Th2Tc3CoSi4 (space group Ibam), (103) surface, no spin by r2SCAN => surface energy per unit area 1.83 J/m²
hexagonal BaPt2Sn(10-13) slab (space group P63/mmc) by r2SCAN => surface energy per unit area 0.82 J/m²
hexagonal AcSi2(11-20) slab (space group P6/mmm) by PBEsol => surface energy per unit area 0.81 J/m²
hexagonal LuGa3(10-11) slab (space group P63/mmc) by r2SCAN+rVV10 => surface energy per unit area 1.28 J/m²
Cu2InBS4 (space group I-4), (101) surface by r2SCAN => surface energy per unit area 0.38 J/m²
orthorhombic HfZrSiN4(011) slab (space group Imma) by r2SCAN => surface energy per unit area 1.53 J/m²
rhombohedral antimony(III) azide(11-23) slab (space group R-3) by r2SCAN+rVV10 => surface energy per unit area 0.22 J/m²
monoclinic RbNaSnGeO5(110) slab (space group P21/c) by r2SCAN => surface energy per unit area 0.50 J/m²
Li12Ag12Cu10Se3I32 (space group P3), (0001) surface by r2SCAN+rVV10 (remark: perhaps lowered by a distortion) => surface energy per unit area 0.26 J/m²
triclinic LiMgZn12AlGeF32(010) slab (space group P1) by r2SCAN+rVV10 => surface energy per unit area 0.60 J/m²
Bi12PdTa3O27F (space group P1), (011) surface by r2SCAN => surface energy per unit area 0.63 J/m²
tetragonal SrCuAl3(110) slab (space group I4mm) by r2SCAN => surface energy per unit area 1.08 J/m²
trigonal Cu2S3(0001) slab (space group P-3m1) by r2SCAN (remark: perhaps lowered by a distortion) => surface energy per unit area 0.13 J/m²
orthorhombic HfTa2Ir2CuInSn2(101) slab (space group Imm2) by r2SCAN (remark: may be polar) => surface energy per unit area 1.91 J/m²
triclinic Sc3Ge6SbTe12(10-1) slab (space group P-1) by r2SCAN+rVV10 => surface energy per unit area 0.39 J/m²
rhombohedral VSiO3(2-1-13) slab (space group R-3) by r2SCAN+U => surface energy per unit area 1.44 J/m²